Calculated properties

| Compound | Symmetry | Theory | Computed bandgap energy [eV] |
|---|---|---|---|
| InAlSb₂ | P4̄m2 | GW (G0W0@LDA) | 1.05 |